DFT results

Q: What does PBE0-D3(BJ) give for the gas-phase reaction ZrCl3(NHEt) → ZrCl3 + NHEt?
A: The Zr-L bond length in the reactant (L = leaving ligand, bound through N) is 1.974 Å, the Σ(Wiberg-Mayer bond orders) to the leaving ligand is 1.17, the compliance-based force constant of the bond that breaks is 357 N/m, the Σq_Bader over the atoms of the leaving ligand, reactant state is -0.46 e and the unrelaxed electronic dissociation energy is 424 kJ/mol.

Q: What does r²SCAN give for Li diffusion via vacancies in CoSi₂ (cobalt disilicide) (Fm-3m) (on Si's site, paired with a vacancy of Si) (remark: not checked against measurements; an upper bound; a lower path may be missing; activation energies built on it missed their lab check)?
A: The activation energy for migration in three dimensions is 1.67 eV and the peak energy of the highest impurity–vacancy exchange step, measured from the most strongly bound impurity–vacancy pair is 1.04 eV.